First-principles data

* slab model of the antipolar orthorhombic Pbca HfO2 (010) surface (free-standing, 2 cation layers), indexed on a 10.0 × 5.2 × 5.0 Å cell, bare: r2SCAN on r2SCAN+rVV10 geometries (remark: not checked against measurements) bulk energy of the parent phase with respect to monoclinic P21/c bulk 44.1 meV per cation
* Pca2_1 ZrO2 (011) slab in vacuum (8 cation layers), polar axis c, with 1 HCl taken up on each face per 38 Å² cell: LDA on r2SCAN+rVV10 geometries (remark: not checked against measurements) bulk energy of the parent phase with respect to monoclinic P21/c bulk 40.1 meV per cation
* Pca2_1 Hf0.5Zr0.5O2 (001) slab in vacuum (6 cation layers), polar axis c, Hf and Zr in alternate planes, with 4 H2O taken up on each face per 26 Å² cell, faces named by its polarization as cut: r2SCAN on r2SCAN+rVV10 geometries (remark: not checked against measurements) bulk energy of the parent phase with respect to monoclinic P21/c bulk 55.3 meV per cation